First-principles data

formula & space group & system & theory & greatest distance moved by any host atom [Å] \\
\hline
Sr₂MgIr₄Ge₃ & P-4m2 & neutral interstitial He (Heᵢ), calculated in a cell of 30 atoms & DFT (r2SCAN) & 0.341 \\